DFT results

r²SCAN+SOC run on Pd₄Ag₂ZnHg in P4/mmm finished: atomic volume = 16 Å³ per atom